{"formula": "chlorine segregated at the Ir(111)∥N-terminated wz-AlN(0001̄) coincidence interface", "case": "most stable site, solute coverage 1 atom per 0.77 nm², 4:3 coincidence cell, 30° rotation, AlN strained 1% and 1%", "xc": "DFT-r2SCAN", "remark": "an idealized interface, with no sites tried inside the AlN", "shortest Cl-Ir distance from the solute [Å]": 2.32, "shortest Cl-N distance from the solute [Å]": 2.65, "shortest Cl-Al distance from the solute [Å]": 2.67, "Bader charge on the Cl solute atom [e]": -0.40, "Voronoi volume of the Cl solute [Å^3]": 16.8}
{"formula": "Cl segregant at the O-terminated Ir(111)/SiO₂(0001) coincidence interface (SiO₂ as α-quartz)", "case": "most stable site, solute coverage 1 atom per 0.83 nm², 13:4 coincidence cell, 13.9° rotation, SiO₂ strained -0.4% and -0.4%", "xc": "DFT-r2SCAN", "remark": "an idealized interface, with no sites tried inside the SiO2; the partner has distorted", "shortest Cl-Ir distance from the solute [Å]": 2.33, "shortest Cl-O distance from the solute [Å]": 2.74, "Bader charge on the Cl solute atom [e]": -0.34, "Voronoi volume of the Cl solute [Å^3]": 17.6}
{"formula": "Cl-doped Σ9 (221)[11̄0] symmetric tilt grain boundary of fcc Ir", "case": "optimal segregation site, A = 0.89 nm² per solute atom", "xc": "DFT-r2SCAN", "shortest Cl-Ir distance from the solute [Å]": 2.37, "Bader charge on the Cl solute atom [e]": -0.34, "Voronoi volume of the Cl solute [Å^3]": 16.5}